Calculated properties

Within r2SCAN+U, CuMoF6 (space group I4/mmm) is found to have a quadrupole coupling size (Mo) of 5.59 MHz and a highest NQR line (Mo) of 1.68 MHz.